Q: What does GGA-PBE give for HfZr4Ti3Si8 in Pm (+1.5% biaxial strain in the (001) plane)?
A: The lattice constant a is 6.935 Å, the lattice constant b is 3.797 Å, the lattice constant c is 10.34 Å, the density is 5.560 g/cm³, the mean distance to the nearest neighbour is 2.574 Å and the shortest distance from Ti to its first shell of neighbours is 2.595 Å.

Task: estimate the GGA-PBEsol result for SnGe2SiO8 in Imm2, orthorhombic (-1.5% biaxial strain in the (100) plane).
Answer: energy relative to the unstrained cell 8.767 meV/atom and mean in-plane stress, positive in tension -9.563 GPa

Task: estimate the GGA-PBE result for a 2D form of Mo2SSe3 (+2% uniaxial strain along a shortest lattice vector) (remark: doubtful).
Answer: electron affinity 3.93 eV

Q: What does GGA-PBE give for Ba2ZrS4 in I4/mmm (+1% biaxial strain in the (001) plane, other dimensions held)?
A: The calculated band gap is 0.57 eV.